Simulation summary

Crystal	Space group	Theory	Result
Ru2TiAl	P4/mmm	DFT-r2SCAN	mean interband ε2 from 800 to 2500 nm 12
CoNi	I41/amd	DFT-r2SCAN	permittivity at 633 nm (ε1) -8.7; permittivity at 633 nm (ε2) 24